Computed values

Compound, Space group, Case, Functional, Remark, Result
WC-type ZrTe, -, -, DFT-HSE06, -, density of states within about 0.4 eV of the Fermi level 0.154 states/eV per atom
yttrium iodide (Y2I3), "C2/m, #12", "neutral yttrium-site vacancy (V_Y) (9-fold site), calculated in a cell of 30 atoms", HSEsol, -, calculated widest gap near the Fermi level 0.356 eV; calculated gap between filled and empty levels 0.247 eV; net spin moment of the cell 3 μB; largest spin moment on one atom 0.570 μB
rubidium potassium cadmium arsenide (RbKCd2As2), "P-3m1, #164", "(11-20) surface, film 11.3 angstroms in thickness", DFT-r2SCAN, -, calculated band gap 0.80 eV
La5CSe4, "I4, #79", "neutral lanthanum self-interstitial (La_i), calculated in a cell of 40 atoms", optPBE-vdW, -, density of states within about 0.4 eV of the Fermi level 0.514 states/eV per atom
Sc-In-Al compound Sc5In2Al, "I4/mmm, #139", "(100) surface, film 4.5 angstroms in thickness", DFT (LDA), -, work function 2.77 eV
HfSi2C3, "P3m1, #156", "aluminum-for-silicon substitution (Al_Si) (site 4 of 4), dopant: Al, 25%", DFT (LDA), doubtful, net spin moment of the cell 0.094 μB; largest spin moment on one atom 0.034 μB
In2Ga4As3Sb3, "P31m, #157", "aluminum-for-indium substitution (Al_In), 1/6 substitution", DFT-r2SCAN, -, lattice constant a 7.354 Å; lattice constant c 6.994 Å; mean distance from the doped site to its 4 nearest neighbours 2.566 Å; change in volume per atom -1.292 %
Sb3AsTe3, "C2/m, #12", "neutral tellurium-site vacancy (V_Te) (site 1 of 3), calculated in a cell of 42 atoms", r²SCAN+D3(BJ), -, density of states within about 0.4 eV of the Fermi level 0.212 states/eV per atom
RbLiCrO4, P31c, "F substituting for O (5-fold site), 4.17% F", DFT-PBEsol, -, calculated widest gap near the Fermi level 2.761 eV; calculated gap between filled and empty levels 0.000 eV
ZrS2, R-3m, "sheet, 5 layers", HSE06+D3, -, calculated smallest direct gap 2.574 eV
ZrCuSiP, "P4/nmm, #129", "iron-for-copper substitution (Fe_Cu), 1/8 substitution", DFT-PBEsol, doubtful, substitution energy -0.02 eV
Mn-Rh-Co-Zn compound MnRhCoZn, "F-43m, #216", "(110) surface, film 8.2 angstroms in thickness", DFT-PBEsol, doubtful, work function 4.68 eV